Calculated properties

reaction Cu(dmap)2(g) + 3 AlH(CH3)2(g) → CuAl(s) + 2 Al(CH3)3(g) + 2 Hdmap(g) + 1/2 H2(g), Hdmap: 1-dimethylamino-2-propanol, dmap: 1-dimethylamino-2-propoxide by rev-vdW-DF2 (remark: this method missed its lab check, putting depositions too far uphill) -> electronic energy change of the reaction, ΔE -3.30 eV, Gibbs free energy of reaction at 200 °C and 1 bar partial pressure of each gas -3.35 eV, Gibbs free energy of reaction at 300 °C and 1 bar partial pressure of each gas -3.42 eV, Gibbs free energy of reaction at 400 °C and 1 bar partial pressure of each gas -3.47 eV
reaction 4 ZrCpCl3(g) + 6 H2(g) + 2 SiH4(g) → ZrSi2(s) + 3 ZrCl4(g) + 10 C2H4(g) by optB88-vdW//rev-vdW-DF2 (remark: this method missed its lab check, putting depositions too far uphill) -> electronic energy change of the reaction, ΔE 3.12 eV, Gibbs free energy of reaction at 200 °C and 1 bar partial pressure of each gas 2.45 eV, Gibbs free energy of reaction at 300 °C and 1 bar partial pressure of each gas 2.08 eV, Gibbs free energy of reaction at 400 °C and 1 bar partial pressure of each gas 1.73 eV
reaction WBr₅(g) + 5/2 HCOOH(g) → W(s) + 5/2 CO₂(g) + 5 HBr(g) by rev-vdW-DF2 (remark: this method missed its lab check, putting depositions too far uphill) -> electronic energy change of the reaction, ΔE 0.95 eV, Gibbs free energy of reaction at 200 °C and 1 bar partial pressure of each gas -1.95 eV, Gibbs free energy of reaction at 300 °C and 1 bar partial pressure of each gas -2.44 eV, Gibbs free energy of reaction at 400 °C and 1 bar partial pressure of each gas -2.93 eV
reaction Cu(hfac)2(g) + 7/3 Al(CH3)3(g) → CuAl2(s) + 1/3 Al(hfac)(CH3)2(g) + CF2CCHCCF(g) + 19/3 CH3F(g) + 10/3 CO(g) + 2/3 HF(g), hfac: hexafluoroacetylacetonate by r2SCAN+rVV10//rev-vdW-DF2 (remark: this method missed its lab check, putting depositions too far uphill) -> electronic energy change of the reaction, ΔE 7.54 eV, Gibbs free energy of reaction at 200 °C and 1 bar partial pressure of each gas 1.30 eV, Gibbs free energy of reaction at 300 °C and 1 bar partial pressure of each gas 0.05 eV, Gibbs free energy of reaction at 400 °C and 1 bar partial pressure of each gas -1.16 eV
the reaction Ni(CH2CHCH2)Cp(g) + 5 AlH3(N(CH3)3)(g) → NiAl3(s) + AlH2Cp(g) + AlH2(CH2CHCH2)(g) + 5 N(CH3)3(g) + 11/2 H2(g) by r2SCAN+rVV10//rev-vdW-DF2 (remark: this method missed its lab check, putting depositions too far uphill) -> electronic energy change of the reaction, ΔE -0.45 eV, Gibbs free energy of reaction at 200 °C and 1 bar partial pressure of each gas -4.74 eV, Gibbs free energy of reaction at 300 °C and 1 bar partial pressure of each gas -5.56 eV, Gibbs free energy of reaction at 400 °C and 1 bar partial pressure of each gas -6.38 eV
reaction Ru(acac)3(g) + 7 AlH3(N(CH3)3)(g) → RuAl6(s) + AlH2(acac)(g) + 7 N(CH3)3(g) + 2 CH3CHCH2(g) + 4 CO(g) + 21/2 H2(g), acac: acetylacetonate by RPBE//rev-vdW-DF2 (remark: this method missed its lab check, putting depositions too far uphill) -> electronic energy change of the reaction, ΔE -1.50 eV, Gibbs free energy of reaction at 200 °C and 1 bar partial pressure of each gas -13.24 eV, Gibbs free energy of reaction at 300 °C and 1 bar partial pressure of each gas -15.46 eV, Gibbs free energy of reaction at 400 °C and 1 bar partial pressure of each gas -17.68 eV
the reaction 3 HfN(s) + NH3(g) → Hf3N4(s) + 3/2 H2(g) by RPBE//rev-vdW-DF2 (remark: not checked against measurements) -> electronic energy change of the reaction, ΔE 0.44 eV, Gibbs free energy of reaction at 200 °C and 1 bar partial pressure of each gas 0.06 eV, Gibbs free energy of reaction at 300 °C and 1 bar partial pressure of each gas 0.04 eV, Gibbs free energy of reaction at 400 °C and 1 bar partial pressure of each gas 0.02 eV
reaction Ni(EtCp)2(g) + 28 H2O(g) → Ni(s) + 14 CO2(g) + 37 H2(g) by r2SCAN+rVV10//rev-vdW-DF2 (remark: this method missed its lab check, putting depositions too far uphill) -> electronic energy change of the reaction, ΔE 15.92 eV, Gibbs free energy of reaction at 200 °C and 1 bar partial pressure of each gas -1.62 eV, Gibbs free energy of reaction at 300 °C and 1 bar partial pressure of each gas -3.91 eV, Gibbs free energy of reaction at 400 °C and 1 bar partial pressure of each gas -6.30 eV
reaction RuCp2(g) + 5 H2(g) → Ru(s) + 5 C2H4(g) by rev-vdW-DF2 (remark: this method missed its lab check, putting depositions too far uphill) -> electronic energy change of the reaction, ΔE -0.17 eV
reaction MoCp(CO)2(NO)(g) + 1/12 N2H4(g) → Mo(s) + 5/6 CpH(g) + 17/6 CO(g) + 7/12 N2(g) + 1/6 H2O(g) by r2SCAN+rVV10//rev-vdW-DF2 (remark: this method missed its lab check, putting depositions too far uphill) -> electronic energy change of the reaction, ΔE 1.89 eV, Gibbs free energy of reaction at 200 °C and 1 bar partial pressure of each gas -0.70 eV, Gibbs free energy of reaction at 300 °C and 1 bar partial pressure of each gas -1.19 eV, Gibbs free energy of reaction at 400 °C and 1 bar partial pressure of each gas -1.68 eV
overall reaction TiCl₄(g) + 8 SiH₃Cl(g) = TiSi₂(s) + 6 SiH₂Cl₂(g) + 6 H₂(g) by rev-vdW-DF2 (remark: this method missed its lab check, putting depositions too far uphill) -> electronic energy change of the reaction, ΔE -0.78 eV, Gibbs free energy of reaction at 200 °C and 1 bar partial pressure of each gas -2.21 eV, Gibbs free energy of reaction at 300 °C and 1 bar partial pressure of each gas -2.48 eV, Gibbs free energy of reaction at 400 °C and 1 bar partial pressure of each gas -2.76 eV
reaction Co(iPr-amd)2(g) + 6 HCHO(g) → Co(s) + 6 C2H2(g) + 4 HCN(g) + 6 CO(g) + 15 H2(g), iPr-amd: N,N'-diisopropylacetamidinate by r2SCAN+rVV10//rev-vdW-DF2 (remark: this method missed its lab check, putting depositions too far uphill) -> electronic energy change of the reaction, ΔE 29.99 eV, Gibbs free energy of reaction at 200 °C and 1 bar partial pressure of each gas 9.91 eV, Gibbs free energy of reaction at 300 °C and 1 bar partial pressure of each gas 6.53 eV, Gibbs free energy of reaction at 400 °C and 1 bar partial pressure of each gas 3.12 eV